First-principles data

Within HSE06, the (11-20) surface of Y2C (P-3m1) (5.3 Å film) is found to have an electronic density of states near the Fermi level (within about 0.2 eV) of 0.542 states/eV per atom.